- tetragonal WSiAs (space group P4/nmm): PBEsol energy of formation -0.15 eV/atom
- orthorhombic SnSiO4 (space group Cmmm): MACE-MPA-0 (machine-learned potential) energy of formation -2.18 eV/atom
- hexagonal LiISe3 (space group P63): PBEsol+D3 energy of formation -0.26 eV/atom
- cubic KLi2Sb (space group Fm-3m): PET-OMAD-S (machine-learned potential) energy of formation -0.53 eV/atom